DFT results

Crystal & Space group & Method & Remark & Heat of formation [eV atom⁻¹] \\
\hline
ZrZn$_{3}$ intermetallic & I4/mmm & PET-OMAD-S (machine-learned potential) & - & -0.23 \\
iron arsenide Fe$_{4}$As & Pm$\bar{3}$m & PW91 & doubtful: it includes the strain energy of another functional's geometry & 0.96 \\
barium manganese iron oxide Ba$_{4}$MnFeO$_{6}$ & Cc & PBE+U & - & -2.54 \\
HfZrSiGeO$_{8}$ & I$\bar{4}$m2 & DFT (LDA) & - & -3.29 \\
Hf4PtSi3 & Pm & MS2 & doubtful: it includes the strain energy of another functional's geometry & -0.78 \\
ScPb3B3 & R3m & TPSS & doubtful: it includes the strain energy of another functional's geometry & 0.71 \\
Y$_{4}$PO$_{4}$I & C2/m & DFT-r2SCAN & - & -3.12 \\
cadmium nickel oxide CdNi$_{3}$O$_{4}$ & C2/m & DFT-PBEsol & - & -0.67 \\